Formula, Space group, Case, Method, Remark, Highest phonon wavenumber at q = 0 (without LO–TO splitting) [cm-1]
ZnMg3O4, Pm-3m, pressure: 5 GPa, LDA, without LO-TO splitting, 551